With DFT (PBEsol), we obtain for the wurtzite cadmium oxide(11-20) surface (3.6 Å thick layer) an electron affinity (EA) of 4.81 eV. With SCAN, we obtain for the AlAsGa2Sb2(100) surface in #44 (4.3 Å thick layer) an electron affinity (EA) of 4.17 eV.